Calculated properties

Sn₄AgRh₂ in No. 166 by r²SCAN => DOS near EF (about ±0.2 eV) 0.397 states/eV per atom
PbPdYb in No. 189 by HSE12s => DOS near EF (about ±0.2 eV) 0.367 states/eV per atom